First-principles data

[HSE06] monoclinic hafnium oxide in P2_1/c, no. 14, Pb_Hf, M_tot = 0 μ_B at q = 0, M_tot = 1 μ_B at q = -1 (remark: one charge is never the lowest (negative U)): acceptor level (0/−1) above Ev = 3.36 eV, acceptor level (0/−1) below Ec = 2.36 eV
[transition-state theory on r2SCAN+rVV10] Si(100)-(2×1), with one H on each dimer atom, etch step (*Si)2SiF2 + HF(g) + NH3(g) → (*Si)SiF3 + *SiH + NH3(g) (HF breaking the Si-Si back bond, with NH3 as the proton's relay; once the site has reacted with 1 HF), 1.18 nm² cell (remark: this method missed its lab check on barriers): log10 k_ads→TS (s⁻¹) at 25 °C, adsorbed state as reactant = 3.8, log10 k_ads→TS (s⁻¹) at 250 °C, adsorbed state as reactant = 7.2, log10 k_ads→TS (s⁻¹) at 600 °C, adsorbed state as reactant = 9.0
[r2SCAN] a-InGaZnO4 (low density, 5.53 g/cc), O atom (bonded to 2 In and 2 Ga at 1.88 to 2.24 Å), pristine, quenched model 8 (remark: such values missed their lab check; a learned potential made the glass): ¹⁷O quadrupole coupling constant (C_Q) = 2.56 MHz, asymmetry parameter of the nuclear quadrupole interaction = 0.86
[rev-vdW-DF2] amorphous SiO2 with a surface OH density of 4.1 nm⁻², band of the antisymmetric Mo-O stretch of O bonded to Mo and Si (mixed with the Si-O stretch of OH bonded to Si; one mode per cell) at the reacting site after the step O-H* + O-MoCl4* → (O)2MoCl3* + HCl (earlier: MoCl5 binds at O-H and loses Cl as HCl), A_cell = 1.5 nm² (remark: not checked against measurements; one small patch, and a learned potential made the glass; the product may have lower forms): out-of-plane IR intensity per cell = 0.8 km/mol
[RPBE on rescaled rev-vdW-DF2 geometries] Cu_Mo defect 1.2 Å beneath the Si-terminated hexagonal MoSi2(10-11) surface (remark: the same calculation in rev-vdW-DF2 missed its lab check on pure metals): Cu_Mo defect formation energy with chemical potentials from solid Cu and solid Mo = 1.93 eV, E_seg (vs. equivalent site 4.6 Å deep, negative when this site is preferred) = -0.77 eV
[transition-state theory on optB88-vdW//r2SCAN+rVV10] TiN(100) (clean surface), reaction RuCp2 → C10H9Ru* + H* (by C-H scission, on the surface's metal atoms; RuCp2 = bis(cyclopentadienyl)ruthenium) at a full inhibitor layer of trimethoxy(propyl)silane (bound by Si(nPr)(OMe)3 → SiC5H13O2* + CH3O*; 1.7 per nm²), less one molecule per cell,, 1.78 nm² supercell, gas pressure 10 Pa (remark: not checked against measurements; assumes that the H is carried off; from a constrained structure, not a true saddle; other bonds change too; with estimated vibrations): log10(net TOF / s⁻¹) at 150 °C, without competing reactions = 3.8, log10(net TOF / s⁻¹) at 250 °C, without competing reactions = 3.4, log10(net TOF / s⁻¹) at 350 °C, without competing reactions = 3.1
[r2SCAN+rVV10] clean Mo(110), reaction Mo(CO)6 → Mo(CO)5* + CO* at a full inhibitor layer of methanesulfonic acid (bound by MeSO3H → CH3SO3* + ½ H2; 5.9 per nm²), less one molecule per cell,, slab cell with a surface area of 1.54 nm² (remark: not checked against measurements; an unconfirmed saddle; the reference layer relaxed to a lower form): ΔETS (vs. separated reactants) = 0.66 eV, barrier height measured from the adsorbed state = 1.12 eV, change in transition-state energy due to the inhibitor (inhibited − uninhibited, most favorable site on each) = 5.97 eV
[detailed balance with unit sticking on rev-vdW-DF2] Al(CH3)2Cl adsorbed on Cu(111) (remark: this method missed its lab check on binding energies): log10 k_des (s⁻¹) at 200 °C = 6.7, log10 k_des (s⁻¹) at 300 °C = 8.5, log10 k_des (s⁻¹) at 400 °C = 9.7
[HSE06] amorphous indium gallium zinc oxide (In:Ga:Zn = 1:1:4 in atomic ratio) with interstitial hydrogen, Δμ = 0 relative to ½H2, EF = CBM, sample 6 with 156 atoms (remark: a learned potential made the glass; the activation energy is too high, to judge by measurements): ΔEf(min) + ΔEm(long-range) for charge state +1 = 0.26 eV